We ran r2SCAN on the (210) surface of MnSc2O4 in Fd-3m and found that its surface formation energy is 1.64 J/m^2.